Computed values

compound  case  functional  remark  result
a-HfO2 with a surface OH coverage of 6.7 per nm²  methoxytrimethylsilane adsorbed, A = 1.19 nm², P = 10 Pa  transition-state theory on optB88-vdW//r2SCAN+rVV10  not checked against measurements; one patch of a glass that a learned potential made  log₁₀ of the equilibrium fractional surface coverage of the undissociated molecule at 250 °C, reactions excluded -2.8
gas-phase ion-pair formation e⁻ + MgH(OEt) → MgH⁺ + OEt⁻ + e⁻  -  B2GP-PLYP-D3(BJ)//ωB97X-D3(BJ)  not checked against measurements  thermochemical threshold E_th(0 K) 9.53 eV
the reaction N2H4* → NH2NH* + H* on Mo(110) precovered with 1.7 PhEt per nm²  1.75 nm² cell, PhEt: ethylbenzene  rev-vdW-DF2  not checked against measurements; the search may have missed a lower arrangement of the layer  reaction energy E_rxn, non-interacting separate adsorbates -1.45 eV
(0001)-oriented β-Si3N4 with 6.0 NH2 and 6.0 NH surface species per nm²  band of the N-H stretch of NH bonded to two Si (the higher in wavenumber of 2 such; one mode per cell) at the reacting site after the step N-H* + Hf(OMe)4 → N-Hf(OMe)3* + MeOH, 1.5 nm² per periodic cell  PBEsol  such values missed their lab check in r2SCAN+rVV10; the product may have lower forms  harm. freq. 3390 cm^-1